{"formula": "Mg2CuGaSe4", "sg": "No. 121", "case": "+0.8% [110] uniaxial strain", "xc": "r2SCAN", "remark": "without LO-TO splitting", "top optical phonon [cm-1]": 302}
{"formula": "Sn4PN7", "sg": "No. 146", "xc": "HSE06", "calculated band gap [eV]": 1.43}
{"formula": "RuIn3", "sg": "No. 136", "case": "+0.8% [110] uniaxial strain", "xc": "HSE06", "calculated band gap [eV]": 0.57}
{"formula": "PdAu4Sn", "sg": "No. 12", "case": "biaxial ε∥ = +1.5%, (010) plane", "xc": "PBEsol", "calculated band gap [eV]": 0.00}
{"formula": "Li2TlAsSe4", "sg": "No. 121", "xc": "r2SCAN", "calculated band gap [eV]": 1.06}
{"formula": "CN", "sg": "No. 58", "case": "under uniaxial strain of +1% in the [010] direction, other dimensions fixed", "xc": "MACE-MPA-0+D3(BJ) (machine-learned potential)", "energy relative to the unstrained cell [meV/atom]": 0.781, "uniaxial stress, positive in tension [GPa]": 4.021}
{"formula": "BeSiBi2", "sg": "I-42d", "xc": "HSE06", "volume [Å³/atom]": 26.9}
{"formula": "B1 gallium nitride", "case": "+2% [001] uniaxial strain", "lab value": "unstrained GaN (wurtzite, P63mc): refractive index 2.6 (at 360 nm, near band-gap wavelength)", "xc": "HSE06+BSE", "refractive index at 589 nm with excitons": 2.843}
{"formula": "Ti3InN", "sg": "No. 47", "xc": "PET-OMAD-S (machine-learned potential)", "remark": "without LO-TO splitting", "top optical phonon [cm-1]": 673}
{"formula": "CoPt", "sg": "No. 166", "lab value": "CoPt (tetragonal, P4/mmm): saturation moment per atom 1.18 μB", "xc": "r2SCAN", "net moment [μB/atom]": 1.11}
{"formula": "ordered Hg0.6Zn0.4Te", "sg": "No. 160", "xc": "PET-MAD-S 1.6 (machine-learned potential)", "lowest optical phonon at the zone centre (negative if imaginary) [cm⁻¹]": 17.31, "mean lattice thermal conductivity at 300 K [W/(m K)]": 1.153, "lattice thermal conductivity across the c axis at 300 K [W/(m K)]": 1.359, "lattice thermal conductivity along the c axis at 300 K [W/(m K)]": 0.742, "mean lattice thermal conductivity at 300 K with a single isotope of each element [W/(m K)]": 1.167}
{"formula": "Rh2O3(II)-type indium(III) oxide", "case": "-1.5% [010] uniaxial strain", "lab value": "unstrained In2O3 (bixbyite, Ia-3): band gap 2.9 eV", "xc": "GW (G0W0@PBE)", "calculated smallest direct gap [eV]": 1.953}
{"formula": "ordered Cd0.25Hg0.75Te", "sg": "No. 115", "xc": "PBEsol+D3(BJ)", "lowest optical phonon at the zone centre (negative if imaginary) [cm⁻¹]": 14.71}
{"formula": "Sn4TiS4Se6", "sg": "No. 156", "case": "biaxial ε∥ = +2.25%, (0001) plane", "xc": "HISS", "calculated smallest direct gap [eV]": 1.505}
{"formula": "tritin tetroxide", "sg": "No. 14", "case": "under uniaxial strain of +2% in the [001] direction, other dimensions fixed", "xc": "LDA", "energy relative to the unstrained cell [meV/atom]": 2.421, "uniaxial stress, positive in tension [GPa]": 2.716}
{"formula": "Fr2Li3Br5", "sg": "No. 12", "xc": "PET-MAD-S 1.6+D3(BJ) (machine-learned potential)", "energy of formation [eV/atom]": -1.96}
{"formula": "RbY2InS4", "sg": "No. 187", "case": "biaxial ε∥ = +2%, (11-20) plane", "xc": "DD-RSH-CAM", "calculated band gap [eV]": 2.77}
{"formula": "HfSnPtSe6", "sg": "No. 146", "case": "biaxial ε∥ = +2.4%, (0001) plane", "xc": "rVV10", "volume [Å³/atom]": 25.8}
{"formula": "Sc3TiCu4", "sg": "P4/mmm", "xc": "MACE-MPA-0 (machine-learned potential)", "energy of formation [eV/atom]": -0.21}
{"formula": "AuSbO4", "sg": "No. 82", "xc": "r2SCAN", "remark": "without LO-TO splitting", "top optical phonon [cm-1]": 746}
{"formula": "Ag2SbTe", "sg": "No. 187", "xc": "PBEsol", "phonon-limited resistivity at 300 K [μΩ cm]": 19.2}
{"formula": "Ba2LaPdO6", "sg": "Fm-3m", "xc": "MACE-MPA-0 (machine-learned potential)", "volume [Å³/atom]": 16.2}
{"formula": "ZrMoZn4", "sg": "F-43m", "xc": "PBEsol+DMFT", "largest lasting moment of a d shell in the paramagnet [μB]": 0.229, "largest instantaneous moment of a d shell [μB]": 1.796, "mass enhancement of the quasiparticles": 1.124}
{"formula": "YInGa2N4", "sg": "No. 82", "case": "ε_biax = -3.6% in the (001) plane, all other strains zero", "xc": "PBEsol", "static permittivity": 11.3}